rev-vdW-DF2 run on SiClI3(a) → SiI3(a) + Cl(a) on the Si-terminated (110) face of Mo5Si3 finished: chlorine-silicon distance in the activated complex (bond being broken) = 2.65 Å, ν‡ (magnitude of the imaginary frequency, fixed slab) = 124 1/cm, net Bader charge of the adsorbate at the transition state = -0.84 e, ZPE correction to Ea,fwd = -0.03 eV